Q: What does optB88-vdW give for orthorhombic Ta2Mo3Co3 (Amm2, orthorhombic) (at 9 GPa)?
A: The density of states within about 0.2 eV of the Fermi level is 1.206 states/eV per atom.

Task: estimate the PBE+rVV10L result for monoclinic Pt4GeSi3 (Pm, monoclinic) (-0.5% (010) biaxial strain).
Answer: density of states within about 0.2 eV of the Fermi level 0.229 states/eV per atom

Task: estimate the GGA-PBEsol result for EuZnSi (Immm) (+1.6% biaxial strain in the (100) plane).
Answer: density of states within about 0.2 eV of the Fermi level 1.754 states/eV per atom, spin polarisation near the Fermi level 91.12 % and largest spin moment on one atom 6.508 μB

Task: estimate the GGA-PBEsol result for hexagonal Au2Al (P6_3/mmc, hexagonal).
Answer: density of states within about 0.2 eV of the Fermi level 0.224 states/eV per atom

Q: What does GGA-PBEsol give for orthorhombic PtTiSi2 (Pmn2_1, orthorhombic)?
A: The density of states within about 0.2 eV of the Fermi level is 0.360 states/eV per atom.

Task: estimate the r²SCAN result for AuAg2Bi2 (Cmce) (+2.4% biaxial strain in the (100) plane) (remark: doubtful).
Answer: density of states within about 0.2 eV of the Fermi level 0.405 states/eV per atom

Task: estimate the DFT-LDA result for a sheet of TaS2 (-1.6% biaxial strain in its plane).
Answer: density of states within about 0.2 eV of the Fermi level 0.688 states/eV per atom

Task: estimate the r²SCAN result for Mn2Co3Ni3 (Pmm2) (remark: doubtful: it relaxed to a cell whose proportions differ from the given one's by over 8%).
Answer: density of states within about 0.2 eV of the Fermi level 0.580 states/eV per atom, spin polarisation near the Fermi level -46.43 % and largest spin moment on one atom 3.573 μB

Task: estimate the GGA-PBE result for hexagonal Ni6BSi2 (P-62m, hexagonal) (+0.8% (10-10) biaxial strain).
Answer: density of states within about 0.2 eV of the Fermi level 0.458 states/eV per atom, energy relative to the unstrained cell 1.102 meV/atom and mean in-plane stress, positive in tension 2.131 GPa

Q: What does GGA-PBE give for trigonal Ti2VCN2 (P-3m1, trigonal) (remark: doubtful)?
A: The density of states within about 0.2 eV of the Fermi level is 0.476 states/eV per atom, the Drude plasma energy (mean over directions) is 4.747 eV, the Drude plasma energy (in the basal plane) is 4.761 eV, the Drude plasma energy (along c) is 4.718 eV, the resistivity times mean free path, ρλ (mean over directions) is 9.845 10⁻¹⁶ Ω m² and the resistivity times mean free path, ρλ (in the basal plane) is 9.267 10⁻¹⁶ Ω m².

Task: estimate the DFT-LDA result for orthorhombic Hf2TiNbN4 (Cmmm, orthorhombic) (+1% (001) biaxial strain, out-of-plane dimension fixed).
Answer: density of states within about 0.2 eV of the Fermi level 0.410 states/eV per atom

Q: What does r²SCAN give for trigonal CuCd2ZnO4 (P3m1, trigonal)?
A: The density of states within about 0.2 eV of the Fermi level is 0.334 states/eV per atom, the spin polarisation near the Fermi level is -85.36 % and the largest spin moment on one atom is 0.561 μB.

Q: What does LAK give for cubic AlCu (Pm-3m, cubic)?
A: The density of states within about 0.2 eV of the Fermi level is 0.309 states/eV per atom and the mean Fermi velocity is 8.567 10⁵ m/s.

Task: estimate the GGA-PBE result for Ti7Nb2 (P-6m2).
Answer: density of states within about 0.2 eV of the Fermi level 1.304 states/eV per atom

Q: What does optB88-vdW give for SnPtSe4 (P2/m) (remark: doubtful)?
A: The density of states within about 0.2 eV of the Fermi level is 0.079 states/eV per atom.

Q: What does GGA-PBEsol give for tetragonal Cd4SSe3 (P4/mmm, tetragonal) (remark: doubtful)?
A: The density of states within about 0.2 eV of the Fermi level is 0.151 states/eV per atom.

Q: What does RPBE give for hexagonal CoPd (P-6m2, hexagonal) (+2.4% [11-20] uniaxial strain, lateral dimensions fixed)?
A: The density of states within about 0.2 eV of the Fermi level is 1.022 states/eV per atom, the mean Fermi velocity is 3.306 10⁵ m/s, the spin polarisation near the Fermi level is -73.59 % and the largest spin moment on one atom is 1.981 μB.
As measured, unstrained CoPd (phase not stated) has an ordered moment of 1.97 μB (for Co, neutron diffraction).

Task: estimate the r²SCAN result for Ta4WC5 (I4/m) (+4.5% uniaxial strain along [001]).
Answer: density of states within about 0.2 eV of the Fermi level 0.355 states/eV per atom

Q: What does GGA-PBEsol give for monoclinic MnFe3Co4 (Cm, monoclinic) (remark: doubtful)?
A: The density of states within about 0.2 eV of the Fermi level is 1.046 states/eV per atom.

Q: What does GGA-PBEsol give for B2 ThAs?
A: The density of states within about 0.2 eV of the Fermi level is 0.782 states/eV per atom and the mean Fermi velocity is 4.790 10⁵ m/s.

Q: What does DFT-LDA give for GaSe (P63/mmc) (started as wurtzite)?
A: The density of states within about 0.2 eV of the Fermi level is 0.365 states/eV per atom and the energy relative to the R3m structure is 226.2 meV/atom.

Q: What does GGA-PBE give for CrZrF6 (Fm-3m)?
A: The density of states within about 0.2 eV of the Fermi level is 0.518 states/eV per atom, the spin polarisation near the Fermi level is 100 % and the largest spin moment on one atom is 3.660 μB.

Task: estimate the AM05 result for cubic ZrC.
Answer: density of states within about 0.2 eV of the Fermi level 0.155 states/eV per atom, mean Fermi velocity 5.576 10⁵ m/s, Drude plasma energy (mean over directions) 3.213 eV and resistivity times mean free path, ρλ (mean over directions) 30.48 10⁻¹⁶ Ω m²

Task: estimate the revPBE result for cubic CoNiSi (F-43m, cubic) (with the lattice vectors of PtNiSi).
Answer: density of states within about 0.2 eV of the Fermi level 1.758 states/eV per atom, mean Fermi velocity 1.772 10⁵ m/s, spin polarisation near the Fermi level -70.30 % and largest spin moment on one atom 1.653 μB